Calculated properties

We ran PBEsol on a Sb substitutional on Ta in WC-type tantalum(III) nitride (remark: a doubtful electronic state; not checked against measurements) and found that its defect relaxation volume is 4.7 Å^3, its rate of change of formation energy with (001) in-plane biaxial tensile strain is -88 meV/% and its slope of defect formation energy vs. axial tensile strain, uniaxial stress in the [100] direction is -31 meV/%.
We ran r²SCAN on H trapped at a vacancy in Al [Fm-3m] (H next to 3 Al) (remark: rough, from a coarse k-mesh) and found that its defect relaxation volume is -0.8 Å^3.
When a B substitutional on Si complexed with a missing Si atom in zincblende SiGe (atomically ordered alloy, global-minimum geometry for each charge state q) is calculated with HSE06 (remark: the spin is unsure; the pair may not be bound; not checked against measurements), the ΔV_rel (q = -2, E_F = E_V) is -27.3 Å^3, the charge-state -2 relaxation volume, Fermi level pinned to the conduction band edge is -21.7 Å^3, the minimum dE_f/dε over defect orientations for biaxial tensile strain in the (001) plane, q = -2, E_F at the VBM is 142 meV/%, the largest (most positive) strain derivative of the formation energy among defect orientations, (001) biaxial tension, charge state -2, Fermi level at the valence band maximum is 210 meV/%, the rate of change of the formation energy with uniaxial-stress tensile strain along [110], q = -2, Fermi energy at the valence band edge, lowest value over orientations is 43 meV/% and the max ∂E_form/∂ε for [110] uniaxial stress, tension positive, maximum taken over orientations, charge state q = -2, ε_F = VBM is 109 meV/%.
We ran r²SCAN on H at an interstitial site in Mo₃Al [Pm-3n, no. 223] (another low-energy configuration, H with 4 neighboring Mo, 1.75 Å from the closest Mo site of the perfect crystal) (remark: rough, from a coarse k-mesh) and found that its defect relaxation volume is 3.5 Å^3.
When an Al interstitial in CuAl [C2/m, no. 12] (interstitial void site, not a split interstitial, lowest-energy configuration found, cell setting with β = 125°) is calculated with r²SCAN, the Ω_rel (supercell size: 100 sites) is 14.1 Å^3.
We ran PBEsol on a Ga substitutional on Al complexed with a missing Al atom in aluminium nitride (at the global minimum of its migration energy profile) (remark: a rival form or path lies close; not checked against measurements) and found that its ΔV_rel (q = -3, E_F = E_V) is 8.1 Å^3 and its charge-state -3 relaxation volume, Fermi level pinned to the conduction band edge is -11.7 Å^3.
When Si on Hf's site next to interstitial F in monoclinic HfO2 [P21/c] (in its lowest form at each charge) is calculated with HSE06 (remark: not checked against measurements), the ΔV_rel (q = -1, E_F = E_V) is 15.4 Å^3, the charge-state -1 relaxation volume, Fermi level pinned to the conduction band edge is 15.3 Å^3, the dE_f/dε_∥ ((001) biaxial strain, tension positive, charge state -1, E_F = E_VBM) is -168 meV/% and the slope of defect formation energy vs. tensile strain, uniaxial stress along [100], charge -1, Fermi level at the valence band edge is -129 meV/%.
When a Pb substitutional on In in cubic diindium trioxide (minimum-energy configuration at every charge state) is calculated with HSE06 (remark: not checked against measurements), the ΔV_rel (q = +1, E_F = E_V) is 2.7 Å^3, the charge-state +1 relaxation volume, Fermi level pinned to the conduction band edge is 8.7 Å^3, the minimum dE_f/dε over defect orientations for biaxial tensile strain in the (001) plane, q = +1, E_F at the VBM is -31 meV/%, the largest (most positive) strain derivative of the formation energy among defect orientations, (001) biaxial tension, charge state +1, Fermi level at the valence band maximum is -29 meV/%, the rate of change of the formation energy with uniaxial-stress tensile strain along [110], q = +1, Fermi energy at the valence band edge, lowest value over orientations is -16 meV/% and the max ∂E_form/∂ε for [110] uniaxial stress, tension positive, maximum taken over orientations, charge state q = +1, ε_F = VBM is -5 meV/%.
We ran HSE06 on W at an interstitial site in gallium mononitride (minimum-energy configuration at every charge state) (remark: not checked against measurements) and found that its ΔV_rel (q = +2, E_F = E_V) is 23.0 Å^3, its charge-state +2 relaxation volume, Fermi level pinned to the conduction band edge is 35.2 Å^3, its dE_f/dε_∥ ((001) biaxial strain, tension positive, charge state +2, E_F = E_VBM) is -294 meV/%, its rate of change of the formation energy with uniaxial-stress tensile strain along [100], q = +2, Fermi energy at the valence band edge, lowest value over orientations is -131 meV/% and its max ∂E_form/∂ε for [100] uniaxial stress, tension positive, maximum taken over orientations, charge state q = +2, ε_F = VBM is -84 meV/%.
We ran HSE06 on Zn on C's site in C [Fd-3m] (in its lowest form at each charge) (remark: the spin is unsure) and found that its Ω_rel at q = 0 is 10.0 Å^3, its biaxial strain coefficient of the defect formation energy ((001) plane, tensile positive), lowest value over all orientations, charge state 0 is -567 meV/%, its max. slope of formation energy vs. (001) biaxial tensile strain across orientational variants of the defect, charge 0 is -488 meV/%, its rate of change of the formation energy with uniaxial-stress tensile strain along [110], q = 0, lowest value over orientations is -342 meV/% and its strain derivative of the defect formation energy for uniaxial stress along [110] (tensile strain positive), charge state 0, maximum over defect orientations is -219 meV/%.
We ran r²SCAN on interstitial H diffusion in scandium trialuminide [Pm-3m, no. 221] (at the highest-energy saddle point for 3D diffusion, H coordinated by 2 Al and 1 Sc) (remark: rough, from a coarse k-mesh) and found that its defect relaxation volume is 4.4 Å^3.
We ran r²SCAN (VASP) on C_Si at the (4,4) quadruple Shockley stacking fault (4SSF) on (0001) in carborundum [P6₃mc, no. 186] (4H polytype, Zhdanov notation read towards the Si face, charge state 0) and found that its relaxation volume far from the fault is -9.6 Å^3.
We ran r²SCAN on vanadium at an interstitial site in cobalt disilicide [Fm-3m, no. 225] and found that its Ω_rel (supercell size: 192 sites) is 8.8 Å^3, its separation between the defect atom and its nearest Si neighbour is 2.44 Å and its Bader charge of the V defect atom is 0.97 e.
When a W substitutional on Ni in fluorite-type nickel disilicide is calculated with r²SCAN (remark: not checked against measurements), the defect relaxation volume is 8.9 Å^3, the rate of change of formation energy with (001) in-plane biaxial tensile strain is -55 meV/% and the slope of defect formation energy vs. axial tensile strain, uniaxial stress in the [100] direction is -16 meV/%.
When a N substitutional on O complexed with a Sn substitutional on Ga in indium gallium zinc oxide [P2/m, no. 10] (ordered cation distribution, stable (not metastable) configuration for each charge state) is calculated with r²SCAN (remark: not checked against measurements), the Ω_rel at q = 0 is 9.3 Å^3, the formation energy sensitivity to equibiaxial tensile strain in the (001) plane for the defect with charge 0, ∂E_form/∂ε is -35 meV/% and the strain derivative of the defect formation energy under uniaxial tension along [100], charge state 0 is -3 meV/%.
When W on Cu's site in Cu [Fm-3m] is calculated with RPBE (remark: the same calculation in PBEsol missed its lab check), the defect relaxation volume is 5.1 Å^3, the rate of change of formation energy with (111) in-plane biaxial tensile strain is -52 meV/% and the slope of defect formation energy vs. axial tensile strain, uniaxial stress in the [100] direction is -7 meV/%.
We ran r²SCAN on Si on Pd's site in Pd2Si [P-62m] (the 3g Pd site) (remark: the crystal distorts easily, so it may depend on the cell; may depend on the cell's size) and found that its Ω_rel (supercell size: 180 sites) is 3.7 Å^3, its separation between the defect atom and its nearest Pd neighbour is 2.59 Å, its distance of the Si defect atom from the centre of its site is 0.14 Å and its Bader charge of the Si defect atom is 0.52 e.
When Ar on Mo's site in Mo [Im-3m] is calculated with r²SCAN, the Ω_rel (supercell size: 216 sites) is 3.7 Å^3, the separation between the defect atom and its nearest Mo neighbour is 2.78 Å and the Bader charge of the Ar defect atom is -0.30 e.
We ran r²SCAN on a Mg substitutional on Al complexed with H at an interstitial site in theta-aluminum(III) oxide (minimum-energy configuration at every charge state) (remark: the pair may not be bound; not checked against measurements) and found that its ΔV_rel (q = -2, E_F = E_V) is 11.4 Å^3, its charge-state -2 relaxation volume, Fermi level pinned to the conduction band edge is -2.9 Å^3, its dE_f/dε_∥ ((001) biaxial strain, tension positive, charge state -2, E_F = E_VBM) is -203 meV/% and its slope of defect formation energy vs. tensile strain, uniaxial stress along [100], charge -2, Fermi level at the valence band edge is -77 meV/%.
When antisite Ru on the Al sublattice in Ru₂Al₃ [I4/mmm, no. 139] (2a sublattice of Al) is calculated with r²SCAN, the Ω_rel (supercell size: 245 sites) is 2.0 Å^3, the separation between the defect atom and its nearest Ru neighbour is 2.65 Å, the Bader charge of the Ru defect atom is -0.02 e and the local magnetic moment of the Ru defect atom, positive when parallel to the cell's total moment is 1.48 μ_B.
We ran DD-r²SCAN on N at an interstitial site in quartz (silicon(IV) oxide) [P3₂21, no. 154] (minimum-energy configuration at every charge state) (remark: not checked against measurements) and found that its Ω_rel at q = 0 is 11.9 Å^3.
We ran PBEsol on Al at an interstitial site in baddeleyite (zirconium(IV) oxide) (at the global minimum of its migration energy profile) (remark: not checked against measurements) and found that its ΔV_rel (q = +3, E_F = E_V) is 5.5 Å^3 and its charge-state +3 relaxation volume, Fermi level pinned to the conduction band edge is 8.4 Å^3.
We ran r²SCAN on an Ir substitutional on Mo in moly disilicide [I4/mmm, no. 139] and found that its Ω_rel (supercell size: 225 sites) is -0.9 Å^3, its separation between the defect atom and its nearest Si neighbour is 2.65 Å and its Bader charge of the Ir defect atom is -1.29 e.
When a Sn substitutional on Si in nickel monosilicide [Pnma, no. 62] is calculated with r²SCAN, the Ω_rel (supercell size: 192 sites) is 9.6 Å^3, the separation between the defect atom and its nearest Ni neighbour is 2.44 Å, the distance of the Sn defect atom from the centre of its site is 0.10 Å and the Bader charge of the Sn defect atom is 0.60 e.